Calculated properties

At the r2SCAN+rVV10 level, a free-standing (001) film of 6 cation layers cut from polar orthorhombic (Pca21) Hf0.5Zr0.5O2 (polar axis c, Hf and Zr in alternate planes, with 2 × (O added as a peroxide) on each face per 26 Å² cell, faces named by its polarization as cut) (remark: not checked against measurements; the film left that phase as it relaxed, and what it became depends on the search) shows an eff. coordination no., cation layer 1 from the positive-polarization side of 6.9, an eff. coordination no., cation layer 2 from the positive-polarization side of 6.6, an eff. coordination no., cation layer 3 from the positive-polarization side of 6.6, an eff. coordination no., cation layer 4 from the positive-polarization side of 6.6, an eff. coordination no., cation layer 5 from the positive-polarization side of 6.5 and an eff. coordination no., cation layer 6 from the positive-polarization side of 6.6.